First-principles data

[r²SCAN+rVV10] (001) face of silicon (2×1 structure, rest of the surface covered with H), band of the antisymmetric deformation of SiH3 bonded to Si (mixed with the antisymmetric deformation of SiH3 bonded to Ge; 2 modes per cell) at the reacting site after the step Si2H6(g) → SiH3* + SiH3* (at the two atoms of one dimer (bare Si and bare Ge)), 2.4 nm² cell (remark: not checked against measurements; this method's intensities are noisy on Si and Ge, and weak ones by twofold or more; the product may have lower forms): surface-normal component of the infrared intensity per cell = 2.6 km/mol